* CuNb2S5O (space group P1, triclinic): DFT-r2SCAN (remark: doubtful: two programs disagree under PBEsol) smallest first-neighbour distance of oxygen 1.848 Å
* Zn5NiO6 (space group C2/m): DFT-HSE06 smallest first-neighbour distance of oxygen 2.105 Å, longest O–neighbour distance in the first coordination sphere 2.155 Å
* monoclinic silver(I) carbonate: DFT-r2SCAN smallest first-neighbour distance of oxygen 1.283 Å, longest O–neighbour distance in the first coordination sphere 1.296 Å
* MoO2I2 (space group C2/c, monoclinic): r2SCAN+rVV10 (remark: doubtful: two programs disagree under rVV10) smallest first-neighbour distance of oxygen 1.722 Å